Computed values

Ta9Os8AuSn3Sb6 (P31m), (10-10) surface
functional: DFT (r2SCAN)
work function: 4.3 eV

HfCuSi (112) (I4/mmm, No. 139)
functional: DFT (r2SCAN)
work function: 4.6 eV

K$_{2}$BiIrO$_{6}$ (100) (Fm$\bar{3}$m, No. 225)
functional: DFT (r2SCAN)
work function: 3.8 eV

MgNiSi (Pnma), (100) surface, no spin
functional: DFT (r2SCAN)
work function: 3.2 eV

FePd$_{4}$ (231) (I4/m, No. 87)
functional: DFT (r2SCAN)
work function: 4.7 eV

Y$_{2}$NiZn (111) (Fm$\bar{3}$m, No. 225), treated as non-magnetic
functional: DFT (r2SCAN)
work function: 3.1 eV

IrSiP (010) (Pmn2$_{1}$, No. 31)
functional: DFT (r2SCAN)
work function: 5.5 eV

Hf$_{2}$Ta$_{6}$MoSn$_{3}$ (191) (Cccm, No. 66)
functional: DFT (r2SCAN)
work function: 4.0 eV

CaRhIr (100) (P4$_{1}$22, No. 91)
functional: DFT (r2SCAN)
work function: 3.6 eV

ScCuBe$_{4}$ (131) (Cmmm, No. 65)
functional: DFT (PBEsol)
work function: 4.3 eV

AlTi$_{3}$V$_{2}$N$_{3}$ (112) (P4/mmm, No. 123)
functional: DFT (r2SCAN)
work function: 3.4 eV

YCoC (012) (Pmmm, No. 47)
functional: DFT (r2SCAN)
work function: 3.2 eV

PtAu4 (I4/mmm), (001) surface
functional: DFT (r2SCAN)
work function: 5.1 eV

MnCo$_{3}$ (120) (Cmmm, No. 65)
functional: DFT (r2SCAN)
work function: 4.6 eV

Tm$_{3}$Mg$_{11}$ (001) (Immm, No. 71)
functional: DFT (r2SCAN)
work function: 3.3 eV

ZrCuBi (112) (P4/nmm, No. 129)
functional: r2SCAN+rVV10
work function: 4.2 eV

Y$_{4}$BiTe$_{4}$ (0001) (P$\bar{3}$m1, No. 164)
functional: r2SCAN+rVV10
work function: 4.9 eV

ZrNbAl$_{6}$ (101) (P4/mmm, No. 123)
functional: DFT (r2SCAN)
work function: 4.4 eV

NaAl$_{4}$W$_{3}$Re$_{4}$O$_{27}$ (001) (P2$_{1}$, No. 4)
functional: DFT (r2SCAN)
work function: 5.7 eV

cubic Laves phase LuCo2 (Fd-3m), (210) surface
functional: DFT (r2SCAN)
work function: 3.4 eV

FeNiPt (2$\bar{1}$$\bar{1}$1) (P3$_{1}$12, No. 151)
functional: DFT (r2SCAN)
work function: 5.0 eV

CoNi (213) (I4$_{1}$/amd, No. 141)
functional: DFT (r2SCAN)
work function: 4.6 eV

YZn3 (Pnma), (101) surface
functional: DFT (r2SCAN)
work function: 3.7 eV

Fe$_{8}$Co$_{7}$Ni (110) (P4/mmm, No. 123)
functional: DFT (r2SCAN)
work function: 4.9 eV